Computed values

[HSE06 on r2SCAN geometries] additional iridium atom in the amorphous Zr2Al2O7 matrix, EF = (E_VBM + E_CBM)/2 (remark: not checked against measurements; a learned potential made the glass): stable charge state q = 1 e
[DD-PBE0 on r2SCAN+rVV10 geometries] rock-salt SrO with 2 Ba for Sr in 16 formula units, one quasi-random cell, stress-free, space group Fmmm (remark: not checked against measurements): calculated band gap = 5.21 eV
[DD-PBE0 on HSE06 geometries] beta-Ga2O3, Be–Li defect pair (BeGa–LiGa), charge -2, spin 1/2, on the Ga site with 4 O at a mean 1.84 Å and the Ga site with 6 O at a mean 2.00 Å, about C1 symmetry, nucleus: Ga with 4 O at 1.82 to 1.88 Å, 1.88 Å from the atom with the most spin: CQ(⁶⁹Ga) = 25.5 MHz, local spin population from Voronoi analysis = -0.007 electrons
[PBEsol ΔSCF on r2SCAN+rVV10 geometries] clean AlN(10-10), Co atom (in C12H10Co2O6; bonded to 6 C) of reacted dicobalt hexacarbonyl tert-butylacetylene (rearranged), adsorbed at a surface density of 0.59 × 10¹⁴ per cm² (remark: not checked against measurements; other products may be lower; less sure, as electrons probably drifted into a level that the hole pulls down; less sure for a transition metal in a compound): core-level Co 2p3/2 binding-energy shift (relative to Co bonded to 5 C and Co in gaseous CCTBA) = -1.14 eV
[RPBE//r2SCAN+rVV10] ZrF4 in the amorphous phase, reaction Zr* + 4 F* + 3 Hhfac(g) → Zr vacancy + ZrF(hfac)3(g) + 3 HF(g) at a top Zr atom (originally bonded to 6 F), A = 1.39 nm² per surface cell (remark: r2SCAN+rVV10 missed its lab check on which materials etch; one site of one small amorphous model): ΔE_overall per atom removed = 2.23 eV
[r2SCAN+rVV10] a bilayer of GaSe-type GaInSe2 (Se-Ga-In-Se from the bottom) sliding from AbbA BccB to AbbA CaaC stacking, sites lettered from the bottom, anions in capitals (remark: not checked against measurements): sliding barrier (out of AbbA CaaC stacking) = 14.16 meV per unit cell
[optB88-vdW//rev-vdW-DF2] reaction Ti(CH3)2Cp2(g) + 1/2 Si2H6(g) → TiSi(s) + 16/7 CpH(g) + 3/2 H2(g) + 4/7 CH4(g) (remark: this method missed its lab check, putting depositions too far uphill): reaction energy (electronic) = 0.72 eV, ΔG_rxn (200 °C, each gas at 1 bar) = -1.19 eV, ΔG_rxn (300 °C, each gas at 1 bar) = -1.55 eV, ΔG_rxn (400 °C, each gas at 1 bar) = -1.91 eV
[HSE06 on r2SCAN geometries] amorphous indium gallium zinc oxide with an atomic ratio of In:Ga:Zn = 2:1:3, Ga atom (bonded to 4 O; 3.00 Å from the defect) at interstitial H (charge -1; as a hydroxyl; nearest metals Zn at 2.3 Å, Zn at 2.4 Å, Ga at 2.7 Å, Zn at 2.9 Å and Ga at 3.0 Å) (remark: such values missed their lab check; a learned potential made the glass; it may ionize in a larger cell; metals trap two of the electrons, and in HSE06 such forms are almost never as stable as charge +1): C_Q(⁷¹Ga) = 13.8 MHz